Simulation summary

Task: estimate the PBEsol result for K2NiH4 [I4/mmm].
Answer: average electron effective mass 0.97 mₑ